Calculated properties

Crystal & Space group & Theory & Near-Fermi-level density of states (DOS, window half-width ≈ 0.4 eV) [states/eV per atom] \\
\hline
Ni$_{4}$La$_{2}$AsPN$_{2}$ & Amm2 & optB86b-vdW & 0.681 \\
In$_{5}$N$_{2}$PSbAs & Cm & r²SCAN+SOC & 0.086 \\